Computed values

[RPBE] TiSi2 in Fddd, C54 structure, axes b < a < c, in biaxial tension in (010), equal strains in the plane, free along its normal (remark: past the first instability in r2SCAN): mean in-plane true stress (at 10% biaxial strain) = 18.6 GPa, mean in-plane true stress (at 12% biaxial strain) = 19.3 GPa, mean in-plane true stress (at 14% biaxial strain) = 19.5 GPa, mean in-plane true stress (at 16% biaxial strain) = 19.4 GPa, mean in-plane true stress (at 18% biaxial strain) = 19.1 GPa